Calculated properties

| crystal | functional | first reactant's reacting Hf–O bond length [Å] | first-reactant Mayer bond order for the Hf–O bond that undergoes reaction | net charge on the Hf atom in reactant 1 by Hirshfeld partitioning [e] | Si–H interatomic distance for the bond undergoing reaction in the second reactant [Å] | Mayer's bond order for the reacting silicon-hydrogen bond in the second-listed reactant | Hirshfeld (stockholder) charge of silicon in the second reactant [e] |
|---|---|---|---|---|---|---|---|
| the gas-phase ligand exchange HfH3(CH3O) + SiH4 → HfH4 + SiH3OCH3 | ωB97X-D3(BJ) | 1.88 | 1.14 | 0.73 | 1.48 | 0.96 | 0.29 |